Calculated properties

ωB97X-D3(BJ) run on gaseous FNO2⁻, doublet, much stretched, anion of: nitryl fluoride finished: distance between the closest pair of nitrogen and oxygen atoms = 1.207 Å, N–F separation = 1.971 Å